DFT results

amorphous phase of In-Ga-Zn-O with 2:1:3 cation stoichiometry, O atom (neighbours Zn at 2.00 Å (which has 4 O), In at 2.12 Å (5 O), In at 2.20 Å (4 O), Zn at 2.27 Å (5 O); 2.88 Å from the defect) at an O vacancy (charge 0; the missing O was bonded to 3 In and 1 Zn; nearest metals Zn at 1.9 Å, In at 1.9 Å, In at 2.1 Å, In at 2.3 Å and Ga at 3.3 Å) by r2SCAN ΔSCF (remark: not checked against measurements; a learned potential made the glass) → ΔEB(O 1s) with respect to the pristine-film O average -0.74 eV
gaseous YCl3(PMe3), name: trichloro(trimethylphosphine)yttrium by B2GP-PLYP-D3(BJ)//ωB97X-D3(BJ) (remark: not checked against measurements) → vertical ionization potential 10.07 eV, adiabatic ionization energy 8.68 eV, electron affinity E(optimized neutral) − E(optimized anion) 0.57 eV, first VDE of the corresponding monoanion 1.13 eV
alpha-cristobalite SiO2 (101) surface carrying 4.9 × 10¹⁴ single silanols/cm², gain peak (mostly the umbrella of CH3 bonded to Al; the higher in wavenumber of 2 such) in the infrared difference spectrum (after less before, reacting groups only, field normal to the surface, 20 cm-1 line width) of the step O-SiMe3* + [AlMe2(OiPr)]2 → O-Al2Me3(OiPr)2* + SiMe4 (earlier: SiMe3(NMe2) binds at O-H and loses NMe2 as HNMe2), computational cell 1.6 nm² in area by r2SCAN+rVV10 (remark: such values missed their lab check in r2SCAN+rVV10; the product may have lower forms) → ν̃_harm 1213 cm-1
cubic SrTiO3 (Pm-3m) with Hf on 3.7% of the Ti sites (6.2×10²⁰ cm⁻³), periodic array of neutral dopants, at the undoped r2SCAN lattice, no spin-orbit coupling by r2SCAN meta-GGA (remark: not checked against measurements; forms that distort the whole host were lower) → doping-induced energy shift of the bottom level of the split CB edge manifold 0.020 eV, spectral weight of the lowest level formed by splitting of the conduction band edge Ec 89 %, E(2nd-lowest split CBM level, doped) − E_CBM(undoped) 0.233 eV, spectral weight of the second-lowest level formed by splitting of the conduction band edge Ec 10 %
Zn replacing In near the interface of an amorphous HfO2 layer on amorphous In2O3, distance from interface 1 into the amorphous In2O3: 3.1 Å by r2SCAN meta-GGA (remark: one site in one model; the glass itself may hold the carrier; includes a wider rearrangement of the stack; involves a charge at which the stack's own anions bond to each other; the same calculation in HSE06 missed its lab check) → (+2/+1) charge transition level above the a-In2O3 VBM 0.09 eV, (+1/-1) charge transition level above the a-In2O3 VBM 0.71 eV
inward diffusion of N at the Si/Ti-terminated Ti5Si3(0001) surface, 2.1 N atoms/nm², from its most stable site up to 2.15 Å deep to that 2.15 to 4.3 Å deep by rev-vdW-DF2 (remark: not checked against measurements) → overall activation energy (no ZPE) 3.40 eV, ZPE correction to the activation energy -0.02 eV, pre-exp. factor (300 °C) 8.1e+12 s⁻¹
near-interface N_O in a-SiO2/a-InGaZnO4 (model 2), distance from interface 1 into the amorphous InGaZnO4: 3.5 Å by HISS (remark: one site in one model; a metastable level in HSE06; the defect moves or rebonds away from this site; an unsure charge correction; the same calculation in HSE06 missed its lab check) → (+7/+6) charge transition level above the a-InGaZnO4 VBM 2.22 eV
amorphous In2O3 (a-In2O3), O atom (bonded to 3 In at 2.09 to 2.15 Å), pristine, quenched model 5 by r2SCAN with semicore states (remark: such values missed their lab check; a learned potential made the glass) → NQCC C_Q for ¹⁷O 4.55 MHz
α-aluminum(III) oxide, chlorine dopant on an oxygen site complexed with a calcium dopant on an aluminum site, charge +1, spin 1/2, about C1 symmetry, nucleus: Al with 6 O at 1.85 to 1.97 Å, 1.87 Å from the atom with the most spin by r2SCAN on HSE06 geometries (remark: the isotropic part lacks core polarization) → a_iso(²⁷Al) -11.7 MHz, ²⁷Al anisotropic hyperfine constant b (A∥ = a + 2b) 0.68 MHz
Si(100)-(2×1), with one H on each dimer atom, then modified (added HF: 0.8 per nm²), recoil ejection of H from the surface, kick along the outward normal to the H atom, which has 1 H-Si bond to the surface and lies 0.01 Å below the highest atom, 1.18 nm² cell at 0 K, one trajectory after a recoil of 3.705 eV by r2SCAN molecular dynamics → H restoring force (t = 2.13 fs) 2.90 eV/Å, H restoring force (t = 4.93 fs) 2.40 eV/Å, H restoring force (t = 9.13 fs) 0.81 eV/Å, H restoring force (t = 15.16 fs) 0.34 eV/Å
clean (10-10) surface of In0.25Ga0.75N, reaction Ga(CH3)3(g) → Ga(CH3)2* + CH3* (dissociative adsorption; Ga(CH3)2 goes to the N atom and CH3 to the Ga atom) at two bonded surface atoms (bare Ga and bare N), slab model with a 1.39 nm² lateral cell by RPBE//r2SCAN+rVV10 (remark: not checked against measurements; one random arrangement of the alloy) → precursor-state adsorption energy before reaction (negative = bound) -0.40 eV, energy of the product relative to the separated reactants -1.26 eV
gallium and vanadium co-doped ZrO2, monoclinic P21/c polymorph, 3.12% and 3.12% of cation sites respectively, fully relaxed, single Zr30GaVO64 SQS by r2SCAN+rVV10 (remark: not checked against measurements) → VRH bulk modulus 190 GPa, shear modulus (Voigt–Reuss–Hill average) 82 GPa
TiN (Fm-3m), Os migration by the vacancy mechanism, on N's site, paired with a vacancy of N by r2SCAN meta-GGA → net Bader charge of the Os atom in the transition state -1.26 e, m_Os at the TS 0 Bohr magnetons, defect relaxation volume in the saddle-point configuration 21.6 Å³, closest Os-N contact in the saddle-point configuration 2.04 angstrom, closest Os-Ti contact in the saddle-point configuration 2.24 angstrom
Nb2N (P-31m), Au migration by the vacancy mechanism, on Nb's site, paired with a vacancy of Nb by optB86b-vdW on r2SCAN geometries (remark: not checked against measurements) → vacancy–solute binding energy, positive for attraction 0.59 eV
zinc blende gallium(III) antimonide (F-43m), gallium vacancy, ground-state configuration in each charge state by DD-r2SCAN (remark: not checked against measurements) → defect relaxation volume in charge state -2 at EF = E_VBM -21.0 Å³, relaxation volume for q = -2, EF at the CBM -67.5 Å³, gradient of formation energy against tensile biaxial strain, (001) plane, charge -2, p-type limit (EF at VBM) 83 meV/%, strain derivative of the defect formation energy for uniaxial stress along [110] (tensile strain positive), charge state -2, EF at the VBM, minimum over defect orientations 17 meV/%, maximum strain derivative of the defect formation energy over orientations, uniaxial tension along [110], charge state -2, Fermi level at the VBM 63 meV/%
Ga-Zn-O in the amorphous phase (Ga:Zn at. ratio 5:1), O atom (bonded to 3 Ga; 3.03 Å from the defect) at interstitial H (charge -1; as a hydroxyl; nearest metals Ga at 2.3 Å, Ga at 2.4 Å, Ga at 2.6 Å, Zn at 2.7 Å and Ga at 3.1 Å) by r2SCAN meta-GGA (remark: such values missed their lab check; a learned potential made the glass; metals trap two of the electrons) → NQCC C_Q for ¹⁷O 4.98 MHz, quadrupolar asymmetry parameter ηQ 0.28
second transition state in the aqueous cleavage of the Si-Si bond of SiH(NH2)2-SiH3 (a cluster model of silicon-rich nitride) by water, 3 further explicit waters, in pure water, associative path; at this point: H transfer by B3LYP-D4/C-PCM → Si–Si_LG distance (LG: leaving group) 2.372 angstrom, imag. freq. (abs. value) 941 cm-1
parallel GaSe-type AlSe/PtSe2 heterobilayer (AlSe on top) in AbC/BccB stacking, anion positions in capital letters, lowest plane first, strained to remove the lattice mismatch by rev-vdW-DF2 (remark: not checked against measurements) → electrostatic potential difference (vacuum above minus vacuum below) 170.5 mV, rigid-layer shear (C) mode frequency 13.7 cm-1, interlayer breathing frequency ωLB in the rigid-layer model 28.2 cm-1
In-Ga-O in the amorphous phase (In:Ga at. ratio 1:5), O atom (bonded to 3 Ga; 3.12 Å from the defect) at an O vacancy holding one H (charge -1; as H on metal; the missing O was bonded to 1 In and 2 Ga; nearest metals Ga at 1.3 Å, Ga at 2.0 Å, In at 2.2 Å, Ga at 3.5 Å and Ga at 3.6 Å) by HSE06 on r2SCAN geometries (remark: such values missed their lab check; a learned potential made the glass; metals trap two of the electrons, and in HSE06 such forms are almost never as stable as charge +1) → NQCC C_Q for ¹⁷O 4.82 MHz
monoclinic (P21/c) Hf0.75Zr0.25O2 with Ti on 6.25% of the cation sites, stress-free, one quasi-random Hf23Zr7Ti2O64 cell by HSE06 on r2SCAN+rVV10 geometries (remark: not checked against measurements) → energy difference from the polar Pca2_1 phase, E − E(Pca2_1) -71.9 meV per formula unit
splitting of surface-bound SiH2F into surface-bound SiH2 and one fluorine adatom on the nickel/silicon-terminated (010) face of NiSi (b the shortest axis, c the longest) by optB88-vdW//rev-vdW-DF2 (remark: the same calculation in rev-vdW-DF2 missed its lab check; a bond is so stretched that an adsorbate may be little more than its pieces) → activation energy (Ea) relative to the adsorbed reactant state 0.24 eV
monoclinic hafnium(IV) oxide, silver dopant on a hafnium site, charge -2, spin 1/2, about C1 symmetry, nucleus: O with 3 Hf at 2.13 to 2.19 Å and 1 Ag at 2.23 Å, 2.23 Å from the atom with the most spin by HSE06 hybrid DFT → PAW-sphere p spin population of the atom 0.097 electrons
Al(CH3)2/acac-covered RuAl(100) (Al-terminated, 2.5 acac/nm²), 1.61 nm² cell, acac: acetylacetonate by r2SCAN+rVV10//rev-vdW-DF2 (remark: the same calculation in rev-vdW-DF2 missed its lab check on clean surfaces) → E_form (ref. Al(s), CH4(g), H2(g)) 0.51 eV
substitutional F at the O site in amorphous InGaZnO4, parent site O, CN = 3: Ga (1.89 Å), Zn (1.95 Å), In (2.12 Å) by HSE06 (relaxed in HSE06) (remark: a learned potential made the glass; not checked against measurements; one site in one model) → Fermi level, counted upwards from the conduction band minimum, at which the ion takes two electrons and parts into a neutral O vacancy and a distant ion (charge +1) 0.72 eV